DFT results

- diamond cubic elemental silicon (Fd$\bar{3}$m), $\mathrm{Te_{Si}}$–$\mathrm{V_{Si}}$, spin-polarized, total moment 2 μB at charge state 0 and 1 μB at charge state -1: DD-r2SCAN (remark: the spin is unsure) mass-weighted displacement ΔQ between the charge states (0/-1) 2.51 amu^½ Å, largest displacement of an atom between the charge states (0/-1) 0.15 Å
- monoclinic hafnium dioxide, $\mathrm{In_{Hf}}$–$\mathrm{V_{O}}$, 3-coordinate O site, mean O–Hf bond length 2.08 Å, spin-only moments 0 μB (charge +1) and 1 μB (charge 0): r2SCAN meta-GGA (remark: one charge is never the lowest (negative U)) mass-weighted displacement ΔQ between the charge states (+1/0) 4.42 amu^½ Å, largest displacement of an atom between the charge states (+1/0) 0.32 Å